Computed values

r²SCAN on r²SCAN+rVV10 geometries predicts that a surface Hf atom (bonded to 5 O and N, and to O of the adsorbate; 1.2 Å below the adsorbate-free surface's top heavy atom) beside intact adsorbed EtOH on aminated monoclinic HfO<sub>2</sub>(001) (bridging NH<sub>2</sub>: 3.8 nm⁻², bridging OH: 3.8 nm⁻²) (surface coverage 0.95 nm⁻²) (remark: the surface is metastable, as it has a lower form) has a Bader atomic charge q(Hf) in the electronic ground state of 2.61 e and a QTAIM charge of Hf in the presence of the core hole, including the hole's charge of 2.75 e.